Computed values

crystal & case & method & remark & reaction energy per molecule relative to the uncoated surface and gas-phase molecules (negative = favorable) [eV] & bare-substrate work function [eV] \\
\hline
bare (110)-oriented NiAl surface & ordered monolayer of the alcohol C8H18O (R-OH → RO* + ½ H2, R = octyl), 3.46 molecules/nm², 2 per cell & r2SCAN+rVV10 on rev-vdW-DF2 geometries & not checked against measurements & -1.44 & 4.86 \\